monoclinic TaLaSr2O6 in C2/m, monoclinic / DFT-HSE06 / mean distance from the Sr site to its 5 nearest neighbours 2.563 Å